formula, symmetry, functional, average volume per atom [Å3/atom]
tetragonal ScInSn, "I41/amd, no. 141", DFT-r2SCAN, 23.0